Calculated properties

| Crystal | Space group | Theory | Remark | Result |
|---|---|---|---|---|
| tetragonal LiCuMgGeS$_4$ | I$\bar{4}$, no. 82 | HSE06+D3 | - | theoretical band-gap energy 2.98 eV |
| trigonal Ni$_6$GaGe$_2$Sb | P3m1, no. 156 | RPBE | - | E$_{ads}$(Cl) from RPBE -0.83 eV |
| triclinic LiNiAlBr$_6$ | P$\bar{1}$, no. 2 | r2SCAN | the magnetic order is undecided | magnetization M 0.22 μB per atom |
| Au2Ir4Sc5Na | P4/mmm, No. 123 | r2SCAN | - | magnetization M 0.00 μB per atom |
| triclinic Ca$_3$HgZn$_2$Al$_{10}$Te$_{20}$ | P1, no. 1 | G0W0 with spin-orbit coupling | - | theoretical band-gap energy 2.58 eV |
| trigonal Hf$_5$Hg$_3$N$_3$ | P3m1, no. 156 | r2SCAN | - | ΔH$_f$ -1.09 eV/atom |
| V2GaB2 | Cmmm | PBEsol | - | incompressibility 214 GPa |
| Rb2Sr2Ca5 | Cmcm | r2SCAN+rVV10 | - | ΔH$_f$ 0.03 eV/atom |
| tetragonal BaSrSF$_2$ | I4mm, no. 107 | r2SCAN | - | ΔH$_f$ -3.43 eV/atom |
| triclinic Na$_{23}$LiGe$_2$Si$_9$O$_{32}$(O$_2$)$_2$ | P1, no. 1 | HSE06 | - | magnetization M 0.00 μB per atom |
| monoclinic YCu$_2$O$_4$ | C2/c, no. 15 | HSE06 | - | ΔH$_f$ -1.73 eV/atom |
| rhombohedral Ni$_9$Al$_6$Si$_{10}$ | R3m, no. 160 | r2SCAN | - | ΔH$_f$ -0.49 eV/atom |